{"compound": "tetragonal WTiNa₂O₆", "space_group": "P4mm, #99", "method": "r2SCAN", "cohesive energy with spin-orbit coupling [eV/atom]": 5.74}
{"compound": "orthorhombic lithium orthotantalate (Li₃TaO₄)", "space_group": "Pmn2₁, #31", "method": "r2SCAN", "cohesive energy with spin-orbit coupling [eV/atom]": 5.62}
{"compound": "cubic IrMnTiSi", "space_group": "F4̄3m, #216", "method": "r2SCAN", "cohesive energy with spin-orbit coupling [eV/atom]": 5.46}
{"compound": "monoclinic TiPtLi₄O₆", "space_group": "C2, #5", "method": "r2SCAN", "cohesive energy with spin-orbit coupling [eV/atom]": 4.94}
{"compound": "Ca3Hf3WN8", "space_group": "R-3m", "method": "r2SCAN", "cohesive energy with spin-orbit coupling [eV/atom]": 6.20}
{"compound": "Li8OsO6", "space_group": "P-1", "method": "r2SCAN", "cohesive energy with spin-orbit coupling [eV/atom]": 4.33}
{"compound": "trigonal OsCuF₆", "space_group": "P3̄1c, #163", "method": "r2SCAN", "cohesive energy with spin-orbit coupling [eV/atom]": 3.99}
{"compound": "monoclinic OsScO₄", "space_group": "P2₁/c, #14", "method": "r2SCAN", "cohesive energy with spin-orbit coupling [eV/atom]": 6.12}
{"compound": "monoclinic WYO₄Cl", "space_group": "C2/m, #12", "method": "r2SCAN", "cohesive energy with spin-orbit coupling [eV/atom]": 6.30}
{"compound": "RbOsO3", "space_group": "P63/mmc", "method": "r2SCAN", "cohesive energy with spin-orbit coupling [eV/atom]": 4.80}
{"compound": "La6Co2Ir", "space_group": "P-31m", "method": "r2SCAN+rVV10", "cohesive energy with spin-orbit coupling [eV/atom]": 4.74}
{"compound": "rhombohedral Hf₃CaRb₂O₈", "space_group": "R3m, #160", "method": "r2SCAN", "cohesive energy with spin-orbit coupling [eV/atom]": 6.39}
{"compound": "orthorhombic Ni₄TaB₂", "space_group": "Cmmm, #65", "method": "r2SCAN", "cohesive energy with spin-orbit coupling [eV/atom]": 5.84}
{"compound": "monoclinic IrSiS", "space_group": "P2₁, #4", "method": "r2SCAN", "cohesive energy with spin-orbit coupling [eV/atom]": 5.32}
{"compound": "PtO2", "space_group": "R-3m", "method": "r2SCAN+rVV10", "cohesive energy with spin-orbit coupling [eV/atom]": 4.34}
{"compound": "trigonal IrMgKCl₆", "space_group": "P3̄1c, #163", "method": "r2SCAN+rVV10", "cohesive energy with spin-orbit coupling [eV/atom]": 3.51}